DFT results

Formula & Symmetry & Case & Theory & Remark & Result & experiment \\
\hline
ε-Ag$_3$Sn & - & (100) facet & DFT (r2SCAN) & - & work function 4.52 eV & - \\
rock salt CdSe & - & - & r²SCAN+rVV10 & - & calculated band gap 0.00 eV & CdSe (hexagonal, P63mc): band gap = 1.7 eV \\
HfNbCu intermetallic & P4/nmm & - & DFT (r2SCAN) & - & density 10.82 g/cm³; energy above competing phases 21 meV/atom; cohesive energy 5.66 eV/atom; states at Fermi level 0.77 per eV per atom & - \\
SnO (tin oxide) & Pmn2$_1$ & chlorine interstitial & the study of a defect in DD-RSH-CAM (with r²SCAN+rVV10's lattice and size correction) & - & defect's donor level by DD-RSH-CAM, below the conduction-band bottom 1.15 eV; defect's acceptor level by DD-RSH-CAM, above the valence-band top 1.30 eV; defect's deepest level by DD-RSH-CAM, from the nearer band edge 1.15 eV & - \\
TaMoN$_2$ (tantalum molybdenum nitride) & Pmmn & (012) facet & DFT (r2SCAN) & - & work function 4.28 eV & - \\
Nd$_3$TaO$_7$ (neodymium tantalum oxide) & C222$_1$ & - & hybrid DFT (HSE06) & 4f levels left out & calculated band gap 5.13 eV & - \\
Li$_6$Mn$_{15}$O$_{32}$ (lithium manganese oxide) & P$\bar{1}$ & - & r²SCAN+U & - & calculated band gap 0.00 eV & - \\
Sc$_3$CO$_2$ & Immm & (010) facet & DFT (r2SCAN) & - & work function 1.65 eV & - \\
Nb13W3 & Amm2 & - & DFT (r2SCAN) & - & shear modulus 30 GPa; Young's modulus 85 GPa & - \\
Cu$_3$ScO$_6$ (copper scandium oxide) & C2/m & - & DFT (r2SCAN) & - & density 4.67 g/cm³; energy above competing phases 129 meV/atom; cohesive energy 4.58 eV/atom & - \\
Ba$_4$Sn$_3$O$_{10}$ (barium tin oxide) & Cmce & (111) facet & DFT (r2SCAN) & perhaps lowered by a distortion & surface energy 0.82 J/m2 & - \\
Ag16Be7NiGe8S32 & C2 & - & DFT (r2SCAN) & the magnetic order is undecided & largest atomic moment 1.34 μB; magnetisation 0.02 T; lead of parallel spins over the best other order -1 meV per magnetic atom & - \\
full-Heusler Ni$_2$TiSn & - & (110) facet & RPBE & - & adsorption energy of OH by RPBE -1.11 eV; adsorption energy of Cl by RPBE -1.86 eV; adsorption energy of Cl less that of OH by RPBE -0.744 eV & - \\
Bi$_{14}$MoO$_{24}$ (bismuth molybdenum oxide) & P1 & - & an optimally tuned hybrid with spin-orbit coupling & - & calculated band gap 3.76 eV & - \\
NaTbSe2 & R-3m & - & an optimally tuned hybrid (PBE-based) & 4f levels left out & calculated excess of the least direct gap over the band gap, by the optimally tuned hybrid 1.03 eV; tuned share of exact exchange at short range 37.6 %; spread of the Wannier function that it's tuned on 2.53 Å² & - \\
CdAlSbS & R3m & (11$\bar{2}$0) facet & DFT (r2SCAN) & - & surface energy 0.47 J/m2 & - \\
brownmillerite-type Ca$_2$Al$_2$O$_5$ & - & (211) facet, on: cation & DFT (r2SCAN) & with the H2O and NH3 split & adsorption energy of H2O on a metal or metalloid ion less that of NH3 -0.98 eV & - \\
Pt$_3$Cd$_2$Ga intermetallic & R$\bar{3}$m & neutral vacancy on the platinum sublattice & DFT (r2SCAN) & - & change of the net moment by a vacancy 0.00 μB & - \\
PtGe$_{64}$ (platinum germanide) & R$\bar{3}$m & copper interstitial & a hydrogen-like model (on r²SCAN's band mass) & a hydrogen-like estimate & defect's donor level, below the conduction-band bottom 0.00 eV; defect's deepest level, from the nearer band edge 0.00 eV & - \\
LiPd$_6$Ge (lithium palladium germanide) & Fm$\bar{3}$m & - & DFT (r2SCAN) & - & volume 14.5 Å³/atom & - \\
Cu$_3$Si (copper silicide) & P6$_3$/mmc & - & DFT-PBEsol & - & net moment 0.00 μB/atom & - \\
CaPb$_7$Zr$_4$Ti$_4$O$_{24}$ & Fmm2 & (110) facet & DFT (r2SCAN) & - & surface energy 0.90 J/m2 & - \\
K$_2$SnSe$_2$ (potassium tin selenide) & P2$_1$/c & lithium incorporated on the tin sublattice & the study of a defect (r²SCAN+rVV10, against HSE06's band edges, with one trapped carrier's self-interaction removed) & - & defect's formation energy in mid-gap, under the growth that favours it 0.66 eV; defect's formation energy in mid-gap on its cheapest site, under the growth that favours it 0.66 eV & - \\
Co$_4$Ga$_3$Pb intermetallic & R$\bar{3}$m & - & DFT (r2SCAN) & - & density 10.07 g/cm³; energy above competing phases 243 meV/atom; cohesive energy 3.68 eV/atom; states at Fermi level 0.34 per eV per atom & - \\